DFT results

Compound	Case	Method	Shortest C-Al contact [Å]	Voronoi volume of the C solute [Å^3]
interstitial C at the asymmetric 31° grain boundary (-5 -3 4)/(-3 2 1) in θ-CuAl2	site ranked 86 of 95 from the most stable by a learned potential, 0.91 solute atoms per nm²	DFT-r2SCAN	1.97	9.0